When the reaction O-[C3H9Si]* + Ru(EtCp)2 → O-Ru(EtCp)* + [C3H9Si]EtCp (Ru(EtCp)2 = bis(ethylcyclopentadienyl)ruthenium) at a full inhibitor layer of hexamethyldisilazane (bound by SiMe3(NHSiMe3) + H* → SiC3H9* + SiC3H11N; 2.8 per nm²) on a-SiO₂ with a surface OH coverage of 4.1 per nm² (1.45 nm² cell, gas at 10 Pa) is calculated with transition-state theory on r²SCAN+rVV10 (remark: not checked against measurements; from a constrained structure, not a true saddle; one patch of a glass that a learned potential made; the slab has a lower form; with estimated vibrations), the Arrhenius activation energy of the reaction from the adsorbed state (250 °C) is 4.21 eV, the log10 of the prefactor of the reaction from the adsorbed state in s⁻¹ (250 °C) is 11.1, the log10 of the rate constant of the reaction from the adsorbed state in s⁻¹ (250 °C) is -29.5 and the log10 of the reaction probability per collision (250 °C) is -42.9.